DFT results

compound, space group, theory, calculated Eg [eV]
Sn2TaF9, P213, HSE06 hybrid DFT, 4.60